Calculated properties

According to LAK on r²SCAN geometries, an O atom (bonded to 2 Ga and 1 Zn at 1.87 to 2.01 Å) in amorphous Ga-Zn mixed oxide with a molar Ga-to-Zn ratio of 1:1 (melt-quench model no. 8, without defects) (remark: such values missed their lab check; a learned potential made the glass) has an electric quadrupole coupling constant C_Q of the O-17 nucleus of -2.89 MHz.